Calculated properties

wurtzite GaN (P63mc), O on N's site next to Sn on Ga's site, charge 0, Cs symmetry, atom: the defect's O, with 3 Ga as neighbours
functional: r²SCAN
on-site IFC along the stiffest principal axis (rest of the lattice fixed): 19.5 eV/Å²
intermediate principal value of the onsite force-constant tensor Φii (all other atoms clamped): 18.4 eV/Å²
lowest eigenvalue of the single-atom Hessian (all other atoms frozen): 6.25 eV/Å²

4H-SiC (P63mc), C on Si's site next to O on C's site, 4H polytype, charge +1, Cs symmetry, atom: the defect's O, with 3 Si as neighbours
functional: r²SCAN
on-site IFC along the stiffest principal axis (rest of the lattice fixed): 15.9 eV/Å²
intermediate principal value of the onsite force-constant tensor Φii (all other atoms clamped): 15.4 eV/Å²
lowest eigenvalue of the single-atom Hessian (all other atoms frozen): 9.69 eV/Å²